ZnNiCoMn [F-43m]
functional: r2SCAN
average Bader volume per Mn atom: 10.7 Å3
average Bader volume per Co atom: 12.2 Å3
average Bader volume per Ni atom: 12.6 Å3
average Bader volume per Zn atom: 11.3 Å3

Sr3GaRhO6 [R-3c]
functional: r2SCAN
average Bader volume per Sr atom: 15.9 Å3
average Bader volume per Ga atom: 8.7 Å3
average Bader volume per Rh atom: 11.3 Å3
average Bader volume per O atom: 13.0 Å3

Zn9Pd2Mg3 [Immm]
functional: r2SCAN
average Bader volume per Mg atom: 6.8 Å3
average Bader volume per Pd atom: 21.5 Å3
average Bader volume per Zn atom: 18.1 Å3

TlMgPuCl6 [P-31c]
functional: r²SCAN+U
average Bader volume per Tl atom: 34.4 Å3
average Bader volume per Mg atom: 5.6 Å3
average Bader volume per Pu atom: 20.8 Å3
average Bader volume per Cl atom: 34.7 Å3